With optB88-vdW//rev-vdW-DF2, we obtain for an adlayer of NH on Si-terminated PtSi(011) (axes b < a < c) (1.58 nm² cell) (remark: not checked against measurements; the surface itself rearranges) a mean formation energy per adsorbate (0.6 per nm², against NH3(g) and H2(g)) of 0.13 eV and a mean formation energy per adsorbate (7.6 per nm², against NH3(g) and H2(g)) of 0.11 eV. With r²SCAN+rVV10//rev-vdW-DF2, we obtain for an adlayer of atomic O on N/Ti-terminated TiN(100) (1.07 nm² cell) (remark: not checked against measurements) a mean formation energy per adsorbate (0.9 per nm², against O2(g)) of -3.29 eV, a mean formation energy per adsorbate (3.7 per nm², against O2(g)) of -3.01 eV and a mean formation energy per adsorbate (5.6 per nm², against O2(g)) of -2.77 eV. Calculations on a layer of Me-amd* on Rh(111) (1.01 nm² cell, Me-amd: N,N'-dimethylacetamidinate) with RPBE//rev-vdW-DF2 (remark: not checked against measurements; the surface itself rearranges; at best metastable in rev-vdW-DF2; a forced packing, past saturation) yield a mean formation energy per adsorbate (5.0 per nm², against CH4(g), NH3(g) and H2(g)) of 7.86 eV. With optB88-vdW//rev-vdW-DF2, we obtain for adsorbed layer of C atoms on Si/Ti-terminated Ti₅Si₃(0001) (A = 1.44 nm²) (remark: not checked against measurements) a mean formation energy per adsorbate (2.1 per nm², against CH4(g) and H2(g)) of -1.41 eV.